Calculated properties

Cu on Hf's site in HfZrO4 in Pc (polar orthorhombic phase, Hf and Zr in alternate (001) planes, charge -1, spin 1, about C1 symmetry, nucleus: Zr with 7 O at 2.04 to 2.28 Å, 3.5 Å from the atom with the most spin) was studied in r²SCAN on HSE06 geometries (remark: hardly checked against measurements for such a metal; the isotropic part lacks core polarization; in a test radical the isotropic part was over 25% off the all-electron value), where its axial hyperfine parameter b of ⁹¹Zr (defined by A∥ = a + 2b) equals -1.48 MHz.
F on O's site next to a vacancy of O in monoclinic ZrO2 in P21/c (charge 0, spin 1/2, on the O site with 4 Zr at a mean 2.21 Å and the O site with 3 Zr at a mean 2.09 Å, about C1 symmetry, nucleus: Zr with 6 O at 2.04 to 2.31 Å, 3.33 Å from the atom with the most spin) was studied in DFT-HSE06 (remark: hardly checked against measurements for such a metal; the orbital term is left out, and may be large; the isotropic part lacks core polarization), where its axial hyperfine parameter b of ⁹¹Zr (defined by A∥ = a + 2b) equals 3.00 MHz.